Calculated properties

With r²SCAN+rVV10, we obtain for a (110) slab of tetragonal Fe1 Hf1 Mg1 Sc1 (P4mm, tetragonal) (d_slab = 10.8 Å) a surface formation energy of 1.60 J/m2.
With r²SCAN, we obtain for Au_W in tetragonal WO₃ (tungsten trioxide) (P4̄2₁m, tetragonal) (25% Au substitution) an a-axis length of 7.562 Å, a c lattice constant of 3.915 Å, a ⟨d⟩ from the doped site to its 6 NNs of 1.965 Å and a volumetric strain based on volume per atom of 0.337 %.
Calculations on a (110) slab of cubic Ti1 W3 (Fm3̄m, cubic) (d_slab = 4.4 Å) with EAM (force field) yield a surface formation energy of 2.14 J/m2.
With r²SCAN+D3(BJ), we obtain for Mg substituting for Na (6-fold site) in Fr2Na3I5 (C2/m) (1 in 9) (remark: doubtful: it includes the strain energy of another functional's geometry) an energy of substitution of 2.54 eV.